Simulation summary

PBEsol on HSE06 geometries gives a S–Hf defect pair (S_{N}–Hf_{Al}) in 2H-AlN (charge 0, spin 1, about C3v symmetry, nucleus: Al with 4 N at 1.84 to 1.91 Å, 3.2 Å from the atom with the most spin, mean of 6 alike) (remark: the sign means little, as η is near 1) an aluminum-27 nuclear quadrupole coupling eQV_zz/h of -3.28 MHz.